{"compound": "a free-standing (100) film of 6 cation layers cut from non-polar orthorhombic (Pbcn) ZrO2", "system": "indexed on a 5.0 × 5.6 × 5.2 Å cell, with 1 HF taken up on each face per 29 Å² cell", "method": "r2SCAN+rVV10", "remark": "not checked against measurements; the Pbcn crystal isn't quite a minimum", "relative change in interlayer spacing from the bulk value for cation layers 1 and 2 (layer 1 at the surface, mean of the two faces) [%]": -7.1, "relative change in interlayer spacing from the bulk value for cation layers 2 and 3 (layer 1 at the surface, mean of the two faces) [%]": 3.5, "relative change in interlayer spacing from the bulk value for cation layers 3 and 4 (layer 1 at the surface, mean of the two faces) [%]": -5.8}